compound; symmetry; case; method; remark; result
electron-induced ion-pair dissociation of gaseous NiCl2(OH2) into H2O⁺ and NiCl2⁻; -; -; r2SCAN-D4//ωB97X-D3(BJ); not checked against measurements; thermochemical reaction threshold ΔE(0 K) 10.45 eV
monoclinic HfO2; P21/c; H on O's site, on the 4e site with 3 Hf + 1 O neighbours at a mean 2.19 Å; HSE; "a charge may not be stable; this method missed its lab check on levels"; full width at half maximum of the emission band at room temperature for hole capture at charge 0 0.66 eV
α-Al2O3; R-3c; Al vacancy complexed with the H interstitial, charge 0, spin 1, about C1 symmetry, nucleus: O with 3 Al at 1.80 to 1.88 Å, 2.8 Å from the atom with the most spin; HSE; the ground state is unsure; "oxygen-17 hyperfine interaction tensor eigenvalue closest to zero -1.52 MHz; oxygen-17 hyperfine interaction tensor eigenvalue with the middle absolute value -3.22 MHz; largest-magnitude principal value of the ¹⁷O hyperfine tensor -13.5 MHz; core spin-polarisation contribution to A_iso(¹⁷O) 3.58 MHz"
rutile-type TiO2 with 1 substitutional Mg on the Ti sublattice and 1 vacancy on the O sublattice per 8-formula-unit cell; -; epitaxial (110) film at a biaxial strain of 0%, most stable of the arrangements tested, Cm phase; GGA-PBEsol; "not checked against measurements; for one orientation of the dopants"; "lowest zone-center optical phonon frequency of the 23-atom cell without LO-TO splitting 32 1/cm; highest zone-centre optical phonon frequency in the 23-atom cell without LO-TO splitting 846 1/cm"
wurtzite AlN doped with 16.7% Gd on the cation sites; -; (0001) film, εxx = εyy = -2%, single SQS cell (Al40Gd8N48), lowest unconstrained switching pathway found, 48 f.u. switched; GGA-PBEsol; not checked against measurements; polarization reversal barrier 71.5 meV per formula unit
Rh; -; N interstitial, most stable configuration on the diffusion path; r²SCAN; the same calculation in PBEsol missed its lab check; triply degenerate eigenvalue of the elastic dipole tensor (> 0 for dilatation of the crystal) 15.0 eV
ordered In0.75Al0.25As; P-43m; Mo on the Al site, ordered structure, atoms exchanged with the bulk elements; rev-vdW-DF2 with HSE06 band edges; not checked against measurements; "midgap formation energy 2.75 eV; energetically most favorable charge state, Fermi level halfway between VBM and CBM 1 e"
gaseous HCS⁻; -; singlet, anion of: thioformyl radical; ωB97X-D3(BJ); -; zero-point energy correction 0.303 eV
gaseous GeH2(AsH3)⁺; -; doublet, cation of: (arsine)dihydridogermanium; ωB97X-D3(BJ); -; "Ge–H interatomic distance (central atom to ligand) 1.529 angstrom; distance between Ge and As 2.444 angstrom; arsenic–germanium–hydrogen angle 103 °; H–Ge–H interatomic angle 118 °"
4H-SiC; -; Zr interstitial, most stable configuration on the diffusion path; GGA-PBEsol; not checked against measurements; "Ω_rel for q = +4 with EF at the valence-band maximum 21.6 Å^3; relaxation volume for q = +4, EF at the CBM 22.3 Å^3"
MoF5* → MoF4* + F* on H-precovered, Si-terminated tetragonal MoSi2(112) (7.3 H/nm²); -; slab area 1.24 × 10⁻¹⁴ cm² per cell; harmonic transition-state theory on rev-vdW-DF2; "this method missed its lab check on clean surfaces' barriers; the layer rearranges into a higher form than its reference, and a lower one may exist; no saddle, as the path falls straight to the products; may be too fast, as any rise to the separated fragments isn't counted; further bonds break past the saddle"; log10 of the reactive uptake coefficient at 300 °C, excluding site blocking by the layer 0.0
(101)-oriented alpha-cristobalite SiO2 with 4.9 Q3 Si-OH surface sites per nm²; -; "band of the bend of OH bonded to Si (the higher in wavenumber of 2 such; one mode per cell) at the reacting site after the step Hf-O-H* + SiCl4 → Hf-O-SiCl3* + HCl (earlier: HfCl4 binds at O-H and loses Cl as HCl, then H2O replaces the grafted group's Cl with OH, releasing HCl (three times)), computational cell 1.6 nm² in area"; GGA-PBEsol; "not checked against measurements; a dipole slope is far from the other methods'; the product may have lower forms; rough, from few k-points"; in-plane infrared intensity Ix + Iy per cell 68 km/mol